First-principles data

Within r²SCAN+SOC, Ti4AuC2Sb (P-6m2) is found to have a DOS near EF (about ±0.2 eV) of 0.551 states/eV per atom.